reaction Ru(dmbd)(CO)* → Ru(dmbd)* + CO* on Ru(10-11), dmbd: 2,3-dimethylbutadiene / rev-vdW-DF2 / r(Ru···C) of the scissile bond in the transition structure 2.39 Å / magnitude of the imaginary vibrational wavenumber at the saddle point, slab kept rigid 89 1/cm / total net Bader charge of the adsorbed species in the TS geometry -0.46 e / ZPE(TS) − ZPE(reactant state) 0.02 eV